At the B3LYP-D4/C-PCM level, the first transition state in the aqueous cleavage of the In-N bond of InCl2(H2O)-NHIn(OH)2(H2O) (a cluster model of InN) by HF with H3O⁺ (3 further explicit waters, etchant at 1 mol/L, its parts already together, a path on which the metal first binds the new group; at this point: In-F forms) shows a In-N distance (bond to the leaving group) of 2.161 Å, a magnitude of the imaginary frequency of 89 cm-1, a In-F distance (forming bond) of 2.734 Å and an angle between the forming bond and the bond to the leaving group of 75 degrees.